Calculated properties

DD-RSH-CAM predicts that Re on Zr's site in HfZrO4 [Cmmm] has an emission width at 300 K (electron capture at charge +1) of 0.78 eV.
DD-RSH-CAM gives a substitutional tungsten impurity at the zirconium site in zircon-type ZrSiO4 an emission width at 300 K (hole capture at charge 0) of 0.83 eV.
HSE predicts that a substitutional lithium impurity at the germanium site in alpha-quartz GeO2 (remark: a charge may not be stable) has an emission width at 300 K (electron capture at charge 0) of 0.76 eV.
DD-RSH-CAM predicts that Au on Al's site in Ga7AlAs8 [F-43m] (an ordered alloy) (remark: may be too deep) has an emission width at 300 K (hole capture at charge -2) of 0.19 eV.
HSE predicts that a substitutional arsenic impurity at the magnesium site in MgZn3Se4 [P-43m] (ordered phase of the alloy) has an emission width at 300 K (hole capture at charge 0) of 0.54 eV.
HSE gives a substitutional iodine impurity at the selenium site in 2H-MoSe2 (remark: not converged with the cell's size; this method missed its lab check on levels) an emission width at 300 K (hole capture at charge 0) of 0.20 eV.
HSE gives a substitutional iridium impurity at the zinc site in MgZnO2 [Pmc2_1] (ordered phase of the alloy) an emission width at 300 K (electron capture at charge +2) of 0.73 eV.
DD-RSH-CAM gives Sb on Al's site in luzonite Ga3AlAs4 [P-43m] (an ordered alloy) an emission width at 300 K (hole capture at charge +1) of 0.25 eV.
HSE predicts that a substitutional molybdenum impurity at the gallium site in GaAlSb2 [P-4m2] (ordered phase of the alloy) has an emission width at 300 K (electron capture at charge +1) of 0.21 eV.
DD-RSH-CAM predicts that a substitutional strontium impurity at the aluminum site in YAl3N4 [Cm] (chemically ordered alloy, 2a site, 4 N neighbors, mean bond length 1.96 Å) (remark: a lower state may be missing; this method missed its lab check on levels) has an emission width at 300 K (electron capture at charge 0) of 0.76 eV.
DD-RSH-CAM gives a substitutional iron impurity at the hafnium site in monoclinic HfO2 (remark: this method missed its lab check on levels) an emission width at 300 K (hole capture at charge -2) of 0.70 eV.
HSE predicts that tungsten at an interstitial site in Al2SbAs [P-4m2] (ordered phase of the alloy) (remark: a lower state may be missing; this method missed its lab check on levels) has an emission width at 300 K (hole capture at charge 0) of 0.20 eV.
DD-RSH-CAM gives tungsten at an interstitial site in Al7BN8 [Cm] (ordered phase of the alloy) (remark: a lower state may be missing; this method missed its lab check on levels) an emission width at 300 K (electron capture at charge +1) of 0.69 eV.
DD-RSH-CAM gives nitrogen at an interstitial site in bixbyite Sc2O3 (remark: a lower state may be missing; this method missed its lab check on levels) an emission width at 300 K (hole capture at charge -1) of 0.89 eV.
HSE predicts that a substitutional rhenium impurity at the gallium site in cubic GaP has an emission width at 300 K (hole capture at charge -1) of 0.29 eV.
DD-RSH-CAM predicts that a substitutional barium impurity at the lithium site in LiNbO3-type LiTaO3 (remark: this method missed its lab check on levels) has an emission width at 300 K (hole capture at charge 0) of 0.65 eV.
DD-RSH-CAM gives a substitutional calcium impurity at the boron site in zinc-blende BP (remark: this method missed its lab check on levels) an emission width at 300 K (hole capture at charge -1) of 0.25 eV.
DD-RSH-CAM predicts that interstitial C in MgZn7Se8 [F-43m] (an ordered alloy) (remark: a lower state may be missing; this method missed its lab check on levels) has an emission width at 300 K (electron capture at charge +1) of 0.45 eV.
DD-RSH-CAM predicts that Si on P's site in Ga3AlP4 [P-43m] (an ordered alloy) (remark: not converged with the cell's size; this method missed its lab check on levels) has an emission width at 300 K (electron capture at charge 0) of 0.32 eV.
HSE gives Sb on Mg's site in MgAl2O4 spinel [Fd-3m] an emission width at 300 K (electron capture at charge +2) of 0.83 eV.